Crystal & Case & Method & Remark & Lower limit of log10 of the uptake rate on Ru(0001) over that on Si3N4 (150 °C) & Lower limit of log10 of the uptake rate on Ru(0001) over that on Si3N4 (250 °C) & Lower limit of log10 of the uptake rate on Ru(0001) over that on Si3N4 (350 °C) & Upper limit of log10 of the uptake rate on Ru(0001) over that on Si3N4 (150 °C) & Upper limit of log10 of the uptake rate on Ru(0001) over that on Si3N4 (250 °C) & Upper limit of log10 of the uptake rate on Ru(0001) over that on Si3N4 (350 °C) \\
\hline
bare Ru(0001) versus amorphous Si3N4 with 4.3 NH2 and 4.3 NH per nm² & initial uptake of tricarbonyl(trimethylenemethane)ruthenium after the inhibitor bis(dimethylamino)dimethylsilane (100 Pa; a layer with a one-molecule gap in each cell wherever it stays), precursor at 10 Pa & transition-state theory on r²SCAN+rVV10 (no better than guessing on published processes) & this method missed its lab check on sticking probabilities; first steps on ideal surfaces, not a film's selectivity; one patch of a glass that a learned potential made; the limits are for a further step that takes 1 s or no time; the slab has a lower form; this approach missed its lab check on selectivity; uptake on Ru(0001) may be too high & 9.8 & 8.8 & 8.1 & 13.8 & 13.8 & 12.2 \\